Computed values

compound & symmetry & functional & gap slope with pressure [meV/GPa] & calculated gap slope with log volume [eV] & calculated least direct gap slope with log volume [eV] & hydrostatic bulk modulus [GPa] \\
\hline
TiAg$_3$Y$_3$Se$_8$ & R$\bar{3}$m & r²SCAN+rVV10 & -33.6 & 1.94 & 2.15 & 57.8 \\